First-principles data

With HSE06 hybrid DFT, we obtain for a platinum dopant on a hafnium site (PtHf) in ordered Hf0.5Zr0.5O2 (Cmmm) a closest platinum–oxygen distance, charge state +2 of 1.94 Å, a distance of the Pt atom from the lattice site, charge +2 of 0.00 Å, a closest platinum–oxygen distance, charge state +1 of 1.95 Å, a distance of the Pt atom from the lattice site, charge +1 of 0.00 Å, a closest platinum–oxygen distance, charge state 0 of 2.02 Å and a distance of the Pt atom from the lattice site, charge 0 of 0.00 Å.
With HSE06 hybrid DFT, we obtain for interstitial Pt in wurtzite BeO (P63mc) a closest platinum–oxygen distance, charge state +4 of 1.94 Å, a closest platinum–oxygen distance, charge state +3 of 1.96 Å, a closest platinum–oxygen distance, charge state +2 of 1.89 Å, a closest platinum–oxygen distance, charge state +1 of 1.89 Å, a closest platinum–oxygen distance, charge state 0 of 1.90 Å and a closest platinum–beryllium distance, charge state -2 of 1.99 Å.
Calculations on a platinum dopant on a titanium site (PtTi) in tetragonal BaTiO3 (P4mm) with r2SCAN meta-GGA (remark: the perfect host is probably unstable at 0 K) yield a closest platinum–oxygen distance, charge state +3 of 1.93 Å, a distance of the Pt atom from the lattice site, charge +3 of 0.16 Å, a closest platinum–oxygen distance, charge state +2 of 1.92 Å, a distance of the Pt atom from the lattice site, charge +2 of 0.15 Å, a closest platinum–oxygen distance, charge state +1 of 1.98 Å and a distance of the Pt atom from the lattice site, charge +1 of 0.14 Å.
With DD-RSH-CAM, we obtain for a platinum dopant on a lanthanum site (PtLa) in rhombohedral LaAlO3 a closest platinum–oxygen distance, charge state -1 of 2.08 Å, a distance of the Pt atom from the lattice site, charge -1 of 0.79 Å, a closest platinum–oxygen distance, charge state -2 of 2.25 Å, a distance of the Pt atom from the lattice site, charge -2 of 0.51 Å, a closest platinum–oxygen distance, charge state -3 of 2.65 Å and a distance of the Pt atom from the lattice site, charge -3 of 0.06 Å.
With DD-RSH-CAM, we obtain for platinum at an interstitial site (Pt_i) in dysprosium oxide (Dy2O3) (Ia-3) a closest platinum–oxygen distance, charge state +4 of 2.03 Å, a closest platinum–oxygen distance, charge state +3 of 2.05 Å, a closest platinum–oxygen distance, charge state +2 of 2.05 Å, a closest platinum–oxygen distance, charge state 0 of 1.94 Å, a closest platinum–oxygen distance, charge state -2 of 2.48 Å and a closest platinum–oxygen distance, charge state -3 of 2.38 Å.